r2SCAN meta-GGA run on Zn5Al7 [No. 164] finished: bulk modulus K = 90 GPa
r2SCAN meta-GGA run on HfZr4C5 [I4/mmm] finished: bulk modulus K = 234 GPa
r2SCAN meta-GGA run on Pd4GaSi [No. 62] finished: bulk modulus K = 171 GPa
r2SCAN meta-GGA run on monoclinic LiYO2 [No. 14] finished: bulk modulus K = 112 GPa
r2SCAN+rVV10 run on Ga2VO4 [No. 74] finished: bulk modulus K = 203 GPa
r2SCAN meta-GGA run on orthorhombic Sr2Si finished: bulk modulus K = 31 GPa
r2SCAN+U run on Ba4Mn3O10 [No. 64] finished: bulk modulus K = 111 GPa
r2SCAN meta-GGA run on Sr6YAl(BO3)6 [R-3] finished: bulk modulus K = 93 GPa
r2SCAN meta-GGA run on Zr2Mn3Ni [R-3m] finished: bulk modulus K = 109 GPa
r2SCAN+rVV10 run on Sn2GeO6 [No. 136] finished: bulk modulus K = 227 GPa
r2SCAN meta-GGA run on SrAu2P4 [Fddd] finished: bulk modulus K = 48 GPa
r2SCAN meta-GGA run on Ru5PtGa6 [Immm] finished: bulk modulus K = 223 GPa
r2SCAN meta-GGA run on Ca2Zn2As3 [No. 12] finished: bulk modulus K = 60 GPa
r2SCAN+rVV10 run on Pt2InSe3 [No. 164] finished: bulk modulus K = 64 GPa
r2SCAN+D4 run on Hf2PSe2 [No. 166] finished: bulk modulus K = 45 GPa
r2SCAN+rVV10 run on mullite-type YMn2O5 finished: bulk modulus K = 184 GPa